* Li2In2STe3 (space group No. 5), Vac_{In}^{×}, 32-atom cell, chemical potentials of the pure elements: r²SCAN formation energy 3.62 eV
* TaZn7 (space group No. 225), O_{i}^{×}, supercell of 32 atoms, under tantalum-rich conditions: HSE06 (remark: doubtful: it includes the strain energy of another functional's geometry) formation energy 0.57 eV